Ag2GaBS4 (100) [I-4, No. 82], 13.7 Å thick film by hybrid DFT (HSE06) -> computed min. direct gap 2.377 eV
PbSnSSe (10-10) [R-3m, No. 166], 6.0 Å thick film by rMS-RPBEl -> computed min. direct gap 0.819 eV
Pb4SnS5 [I4/m], (100) surface, 18.6 Å film by DFT (LDA) (remark: doubtful: the cells may differ in a second way, such as a distortion that only some of them made, so their differences needn't come from the stated change) -> computed min. direct gap 0.881 eV
In3Ga3SeTe5 [Cm, No. 8] by r2SCAN+D3(BJ) -> computed min. direct gap 1.108 eV